DFT results

Ge1 Si3 (space group P-4m2), (001)-plane biaxial strain: -2.4% by DFT-HSE06 → calculated bandgap energy 0.77 eV
NaH (space group Fm-3m) by HSE06@PBE → calculated bandgap energy 4.87 eV
defect chalcopyrite mercury gallium selenide by HSE06@PBE → calculated bandgap energy 1.80 eV; vs expt.: band gap = 1.95 eV (single crystal, photoelectric measurements)
ScInYN3 (space group P3m1) by GW (G0W0 from PBE) → calculated bandgap energy 1.97 eV